Compound  Symmetry  Functional  me* [m_0]
lithium metathioborate  I-42d, No. 122  MS-PBEl  0.42